DFT results

We ran collision theory for hard spheres 5 Å across on the gas-phase ligand-exchange reaction GaF₃ + Al(CH₃)₃ → Ga(CH₃)F₂ + Al(CH₃)₂F (remark: not checked against measurements; no saddle was found, and the real rate may be far lower; the pair may be trapped as a complex) and found that its log10 of an upper limit on the rate constant (cm³ molecule⁻¹ s⁻¹) at 100 °C in the high-pressure limit is -9.5, its log10 of an upper limit on the rate constant (cm³ molecule⁻¹ s⁻¹) at 200 °C in the high-pressure limit is -9.4, its log10 of an upper limit on the rate constant (cm³ molecule⁻¹ s⁻¹) at 300 °C in the high-pressure limit is -9.4 and its log10 of an upper limit on the rate constant (cm³ molecule⁻¹ s⁻¹) at 400 °C in the high-pressure limit is -9.4.
When the V adatom on the Al-terminated D0_22-Al₃V(101) surface (most stable termination, unreconstructed) is calculated with PBEsol + transition-state theory with r²SCAN vibrations (remark: the same calculation in r2SCAN missed its lab check on pure metals' adatoms; its lowest form is V on Al's site plus Al adatom; a lower path may exist; uses lower magnetic states in which it wasn't relaxed; this ideal face wouldn't be stable in equilibrium), the base-10 logarithm of the defect diffusion coefficient (cm²/s) across [010] at 300 °C is -23.5, the log10 of the surface mass-transport diffusivity δD (cm³/s) at 100 °C across [010], stoichiometric crystal is -46.9, the log10 of the surface mass-transport diffusivity δD (cm³/s) at 300 °C across [010], stoichiometric crystal is -33.6 and the log10 of the surface mass-transport diffusivity δD (cm³/s) at 400 °C across [010], stoichiometric crystal is -30.0.